Formula & Space group & System & Method & Remark & Result \\
\hline
a-SiO$_{2}$ surface at a coverage of 4.1 OH/nm² & - & band of the bend of OH bonded to Si (mixed with the Si-O stretch of OH bonded to Si; motion of the slab's own bonds; the 3rd highest in wavenumber of 3 such; 2 modes per cell) at the reacting site before the step O-H* + SiMe3(OMe) → O-SiMe2(OMe)* + CH4, 1.5 nm² cell & r2SCAN+rVV10 & such values missed their lab check in r2SCAN+rVV10; one small patch, and a learned potential made the glass & harmonic vibrational frequency of the band's lowest mode 848 cm^-1; upper end of the band's harmonic frequency range 878 cm^-1; harmonic vibrational wavenumber for light polarised along the surface normal 854 cm^-1; harmonic vibrational frequency (E ∥ surface) 864 cm^-1 \\
crystalline ScF$_{3}$ & Pm-3m & etch reaction ScF3(s) + 3 iPrOH(g) → Sc(OiPr)3(g) + 3 HF(g) & RPBE//r2SCAN+rVV10 & only r2SCAN+rVV10 has a lab check's verdict & overall reaction energy per atom removed 4.24 eV \\
amorphous oxide with a metal composition of In:Ga:Zn = 1:4:1 & - & Ga atom (bonded to 5 O; 3.86 Å from the defect) at an O vacancy holding one H (charge +1; as H on metal; the missing O was bonded to 3 Ga and 1 Zn; nearest metals Ga at 1.8 Å, Ga at 2.0 Å, Ga at 2.4 Å, Zn at 2.6 Å and Ga at 3.6 Å) & LAK on r2SCAN geometries & such values missed their lab check; a learned potential made the glass; the sign means little, as η is near 1 & C_Q(⁷¹Ga) 12.1 MHz \\
(Zn, Hf) co-doped layered hexagonal AlN with 8.33% Zn and 8.33% Hf on the cation sites, layers held flat & - & clamped to the wurtzite phase's (0001) plane at +1% biaxial strain, one quasi-random Al40Zn4Hf4N48 cell & r2SCAN+rVV10 & - & average volume per cation 19.73 Å³; unit-cell c/a ratio 1.399; average biaxial film stress σ$_{f}$ (compressive negative) -22.1 GPa \\
HfN & Fm-3m & P migration by the interstitial mechanism, at rest P takes a site of N and pushes that atom out, under 1 bar each of PH3 and H2, as if the solution stayed dilute and no compound formed & r2SCAN+rVV10 + harmonic transition-state theory on rescaled r2SCAN geometries and vibrations & not checked against measurements; the small cell strains the interstitial, raising its energy; the small cell strains the saddle, raising its energy & log10 permeability in atoms/(m·s) at 100 °C -102.4; log10 permeability in atoms/(m·s) at 400 °C -46.4; log10 permeability in atoms/(m·s) at 800 °C -20.2 \\
clean (10$\bar{1}$0) surface of GaN & - & surface Ga atom (bonded to 4 N, and to Al of the adsorbate; 1.1 Å below the adsorbate-free surface's top heavy atom) beside reacted AlMe2Cl (split into CH3AlCl (on Ga and N) and CH3 (on Ga)), coverage 1.01 per nm² & PBEsol ΔSCF on r2SCAN+rVV10 geometries & its lab check passed, but had no case like this; other products may be lower & gallium 2p3/2 core-electron binding energy shift (ΔCEBE) from the same level in the substrate 0.22 eV \\
the reaction N2H4* → 2 NH2* on Rh(211) precovered with 5.6 Cl per nm² & - & 1.07 nm² cell & rev-vdW-DF2 & this method missed its lab check on clean surfaces' barriers & energy barrier for the surface reaction from the adsorbed initial state 0.82 eV; reverse barrier referenced to the products adsorbed separately 1.68 eV; change in apparent activation energy relative to the clean surface, both measured from the gas phase 0.39 eV \\
Mo(CH$_{2}$CHCHCH$_{2}$)$_{3}$ adsorbed on the Mo(110) surface precovered with 9.1 × 10^14 O atoms/cm² & - & 1.75 nm² cell & optB88-vdW//rev-vdW-DF2 & the same calculation in rev-vdW-DF2 missed its lab check on clean surfaces; an adsorbed state may be short-lived & change in adsorption energy relative to the clean surface (positive = weaker binding) 3.85 eV \\
Au & Fm$\bar{3}$m, cubic & phosphorus replacing gold at the 60-degree (1/2)⟨110⟩ dislocation, Burgers vector 1/2⟨110⟩, line along ⟨110⟩, glide plane (111), one defect per 8.7 Å of line & GGA-PBEsol & - & nearest-neighbor distance of P at the dislocation core 2.49 Å; net charge of P at the dislocation core from Löwdin population analysis -0.59 e; distance from the dislocation core center to the most stable site 3.4 Å; percentage excess in Voronoi volume at its preferred site in the pristine core -1.3 % \\
ferroelectric Pca2_1 Hf$_{0.5}$Zr$_{0.5}$O$_{2}$(001) film sandwiched between Ta-terminated TaN(111) electrodes under short-circuit conditions & - & 8 cation planes thick, ordered alloy, rock-salt TaN strained to fit the film, abrupt single-domain model, polarization counted from cubic fluorite, with 1/2 N added for each outermost cation at its top interface, at the bottom electrode & PBEsol on r2SCAN+rVV10 geometries & the same calculation in r2SCAN+rVV10 missed its lab check; an electrode reconstructed; includes any change in the interface's bonding & change in electron barrier height on polarisation reversal (pointing away from the electrode minus towards it) -0.68 eV \\
cubic Sc2O3 & Ia-3 & La migration by the vacancy mechanism, path: the lowest for long-range travel, on Sc's site, paired with a vacancy of Sc, charge -3 & GGA-PBEsol & not checked against measurements & migration barrier E$_{m}$ 2.61 eV \\
MgZnSe$_{2}$ & P$\bar{4}$m2, tetragonal & titanium at an interstitial site, an ordered alloy, with the pure elements as reservoirs & r2SCAN+rVV10 with HSE06 band edges & a lower state may be missing; not checked against measurements & defect formation energy at mid-gap 0.94 eV; favoured charge state with the Fermi energy at the middle of the band gap 2 e \\
InGaZnO$_{4}$ & P2/m, monoclinic & pair made of interstitial oxygen and a hafnium substitutional on indium, with its cations ordered, on the In site with 6 O neighbours at a mean 2.19 Å, net spin 0 μB at charge +1 and 1 μB at charge 0, in a metastable form at charge +1 & DD-r2SCAN & a lower electronic state was found; one charge is never the lowest (negative U); such values missed their lab check & vertical excitation energy from the defect level to the CBM, initial charge state 0 3.95 eV; classical (Franck-Condon) emission energy for radiative hole capture at charge 0 0.13 eV \\
gas-phase oxidative addition Ru(acac)2(CO) + N2H4 → Ru(acac)2(NH2)2(CO) & - & acac: acetylacetonate & transition-state theory with Eckart tunneling on ωB97M-V//ωB97X-D3(BJ) & this method missed its lab check on rates; spin-contaminated; may be far slower at low pressure; the pair may be trapped as a complex & log10 k$_{HPL}$ at 100 °C (k in cm³/molecule/s) -32.0; log10 k$_{HPL}$ at 200 °C (k in cm³/molecule/s) -28.3; log10 k$_{HPL}$ at 300 °C (k in cm³/molecule/s) -25.8; log10 k$_{HPL}$ at 400 °C (k in cm³/molecule/s) -24.0 \\
(Sr,Ta)-codoped HfO$_{2}$ in the non-polar Pbcn phase, with Sr on 6.25% and Ta on 12.5% of cation sites & - & stress-free, one quasi-random Hf26Ta4Sr2O64 cell & r2SCAN+rVV10 & not checked against measurements & ΔE vs. Pca2_1 23.9 meV per formula unit \\
bilayer of boron phosphide on MoSSe (Se-Mo-S from the bottom) midway between AbA Ba and AbA Cb stacking & - & sites lettered from the bottom, anions in capitals, strained to a common lattice & HSE06-D3(BJ) on r2SCAN+rVV10 geometries & not checked against measurements & electrostatic potential step Δφ across the slab (vacuum above minus below) -635.2 mV \\
MoS$_{2}$ & - & S PKA, 2H polytype, bonded to 3 Mo, 150-atom cell at 0 K, at r2SCAN+rVV10's lattice, kicked along [-1 0.24 0.76 0.03], 38° from pointing at a bonded neighbour, on a line that passes 0.9 Å from the S atom 3.0 Å ahead, one trajectory after a recoil of 18.8 eV & RPBE on r2SCAN geometries & not checked against measurements & trajectory's peak potential energy above that of the defect-free crystal 14.19 eV \\
Cl at the (530)[001] Σ17 symmetric tilt GB in bcc W & - & most stable site, one solute atom per 0.88 nm² & r²SCAN & - & r$_{min}$(Cl–W) measured from the solute 2.37 Å; QTAIM charge of the Cl solute -0.85 e; Voronoi volume of the Cl solute 16.8 Å³ \\
amorphous HfO$_{2}$ with 6.7 F atoms/nm² & - & Al atom (bonded to 2 C and Cl, and to O of the surface) of intact adsorbed AlMe2Cl, coverage 0.84 per nm² & HSE06 ΔSCF on r2SCAN+rVV10 geometries & not checked against measurements; one small patch, and a learned potential made the glass; the surface is metastable, as it has a lower form & Al 2p3/2 binding energy shift relative to Al bonded to 2 C and Cl in gas-phase AlMe2Cl -1.62 eV \\
rutile TiO$_{2}$ with 1 Ti replaced by Be and 1 by W in a supercell of 16 formula units & - & lowest arrangement found, stress-free, space group P1, the ideal rutile cell's axes a ≤ b & LDA & the same calculation in PBEsol on the r2SCAN+rVV10 structure missed its lab check; the rutile cell is partly reconstructed; the rutile cell can't hold a distortion that may lower it & optical relative permittivity parallel to a 6.88; high-frequency relative permittivity ε$_{∞}$ in the b direction 6.97; optical permittivity ε$_{∞}$ along c 7.89 \\
antipolar Pbca-HfO$_{2}$ with 6.25% of the host cations replaced by strontium and 3.12% of the oxygen sites left vacant to compensate & - & clamped to the polar phase's (001) plane at 0% biaxial strain, in its own lowest orientation, one quasi-random Hf30Sr2O62 cell & r²SCAN & not checked against measurements & relative energy with respect to the ferroelectric Pca2_1 film -26.7 meV per formula unit \\
bixbyite In2O3 & Ia-3 & Cd on In's site, charge 0, spin 1/2, on the In site with 6 O at a mean 2.19 Å, about C2 symmetry, nucleus: In with 6 O at 2.14 to 2.23 Å, 4.33 Å from the atom with the most spin, mean of 2 alike & DD-PBE0 on HSE06 geometries & - & net spin within the atom's Voronoi cell -0.002 electrons \\
cubic ZnSe & - & selenium antisite on the zinc site, net spin 1 μB at charge +1 and 0 μB at charge 0 & DD-r2SCAN & such values missed their lab check & Franck–Condon relaxation energy in charge state +1 after a vertical transition from charge state 0 0.37 eV; Huang–Rhys factor on the q = +1 potential energy surface, starting from the q = 0 structure 24; accepting-mode phonon energy ħΩ for charge state +1, along the +1/0 configuration coordinate 14 meV; Franck–Condon relaxation energy in charge state 0 after a vertical transition from charge state +1 0.56 eV; Huang–Rhys factor on the q = 0 potential energy surface, starting from the q = +1 structure 35; accepting-mode phonon energy ħΩ for charge state 0, along the +1/0 configuration coordinate 15 meV \\
α-Ga$_{2}$O$_{3}$ & - & nitrogen substitutional on oxygen, charge +5, N relaxed off the site, like an interstitial beside a vacancy, no free-carrier scattering, 1e20 defects/cm³ & PBEsol (partly with r2SCAN force constants) + T-matrix and Boltzmann transport & the same calculation in r2SCAN missed its lab check on dopants that give free carriers; the defect's scattering is probably a little low & mean defect-induced phonon scattering rate at 1.5 THz 24 ns⁻¹; mean defect-induced phonon scattering rate at 2 THz 94 ns⁻¹; mean defect-induced phonon scattering rate at 3 THz 390 ns⁻¹; mean defect-induced phonon scattering rate at 4 THz 240 ns⁻¹; mean defect-induced phonon scattering rate at 6 THz 250 ns⁻¹; mean defect-induced phonon scattering rate at 8 THz 270 ns⁻¹ \\
OH- and H-passivated Ge(100)-2×1 (one of each per dimer, OH lining one side of the row and H the other) & - & surface Ge atom (bonded to H and 2 Ge, and to F of the adsorbate; 1.6 Å below the adsorbate-free surface's top heavy atom) beside reacted ClF3 (split into ClF (with no bond to the surface) and 2 × F (on Ge)), coverage 0.78 per nm² & HSE06 ΔSCF on r2SCAN+rVV10 geometries & a 3p hole stands in for the 3d one; other products may be lower & binding energy E$_{b}$ of the germanium 3d5/2 level with respect to the vacuum level of the surface without adsorbates (calibrated to one measured line) 34.68 eV; germanium 3d5/2 core-electron binding energy shift (ΔCEBE) from the same level in the substrate 0.73 eV \\
amorphous In-Ga oxide (In:Ga = 1:5) & - & O atom (bonded to 3 Ga at 1.84 to 1.89 Å) (the highest in coupling of 3 such), defect-free, quenched sample 6 & r²SCAN & such values missed their lab check; a learned potential made the glass & ¹⁷O quadrupolar coupling constant C_Q 5.98 MHz; asymmetry parameter of the nuclear quadrupole interaction 0.16 \\
an O vacancy with added H near the interface of orthorhombic Hf0.5Zr0.5O2(100) on amorphous SiO2 & - & 1.8 Å into the orthorhombic Hf0.5Zr0.5O2 from interface 1 & HSE & one site in one model; the defect moves or rebonds away from this site; the passivant doesn't stay bonded at the defect; a nearby site is lower; a lower state of another sort isn't counted; includes a wider rearrangement of the stack; its depth differs with its charge; not checked against measurements & binding energy (positive if bound) relative to a free H atom (Fermi level at the VBM of orthorhombic Hf0.5Zr0.5O2) 4.66 eV; binding energy (positive if bound) relative to a free H atom (Fermi level at mid-gap of orthorhombic Hf0.5Zr0.5O2) 1.88 eV \\
Al$_{4}$Sb$_{3}$As & P$\bar{4}$3m, cubic & fluorine substitutional on antimony, an ordered alloy & r2SCAN+rVV10 & may be far off, from a poor partition & Q$_{Bader}$(F), q = +2 -0.98 e; Q$_{Bader}$(F), q = 0 -1.00 e; Q$_{Bader}$(F), q = -2 -1.01 e \\
gaseous Al(EtCp)Me2 & - & name: (ethylcyclopentadienyl)dimethylaluminium & binary-encounter-Bethe (BEB) theory on Hartree-Fock orbitals with an ωB97M-V threshold & this method missed its lab check & maximum total electron-impact ionization cross section 24.7 Å² \\
Zr & P63/mmc & Be migration by the interstitial mechanism & optB86b-vdW on r2SCAN geometries & not checked against measurements & transition-state solution energy of Be, highest saddle, vs. elemental bulk Be 1.99 eV \\
m-ZrO$_{2}$(010) with TiN(001) top and bottom electrodes & - & added Cl atom (bonded to 2 Zr at 2.53 to 2.61 Å and 1 Ti at 2.54 Å; 2.3 Å into the monoclinic ZrO2(010) from the electrode's outer plane) at Cl on O's site (2.3 Å into the monoclinic ZrO2(010) from the electrode's outer plane) in a stack & LAK ΔSCF on r2SCAN geometries & atoms' shifts narrowly missed their lab check; one small model of the interface; the stack has a lower, rebuilt form; includes a wider rearrangement of the stack; the stack's own moments are left out; the oxide's binding energies are probably too high & Cl 2p3/2 core-electron binding energy (CEBE) from the Fermi level, with one-line calibration to experiment 199.97 eV \\
tetragonal (P42/nmc) ZrO2 with Ge on 6.25% of the cation sites and Ti on 6.25% of the cation sites & - & stress-free, one quasi-random Zr28Ge2Ti2O64 cell & r2SCAN+rVV10 & - & mean Bader charge on Ge atoms 2.50 e; mean Bader charge on Zr atoms 2.70 e; mean Bader charge on Ti atoms 2.36 e; mean Bader charge on O atoms -1.33 e \\